zinc blende CdTe, pair made of H in an interstitial position and H in an interstitial position, charge state 0, D2d symmetry; DFT-r2SCAN; H–H bond length at the defect (64-site supercell, single k-point) 0.747 angstrom; net spin magnetic moment 0 Bohr magnetons